Simulation summary

Ti3AlO [Pm-3m] by r2SCAN => heat of formation -1.30 eV per atom
Ba2LaMoO6 [C2/m] by r2SCAN+U => size of the La NMR quadrupolar coupling CQ 34.7 MHz, highest ν_NQR(La) 6.93 MHz, principal component of the electric field gradient at the molybdenum site 5.77 ×10²¹ V/m², asymmetry parameter of the electric field gradient at Mo 0.14, size of the Mo NMR quadrupolar coupling CQ 3.07 MHz, highest ν_NQR(Mo) 0.917 MHz
Ba2YUO6 [I4/m] by HSE06 => maximum magnitude of the atomic-sphere moment μ(U) 0.88 μB
FeRhTeO6 [P4_2nm] by r2SCAN+U => mh* (ab plane) 7.9 m_0, effective mass of holes in the c direction 15 m_0